DFT results

compound, symmetry, functional, remark, atomic volume [Å3/atom]
Mn2CoGa, F-43m, LAK, "doubtful: the run may have ended in a false, metastable or unconverged electronic or spin state", 13.5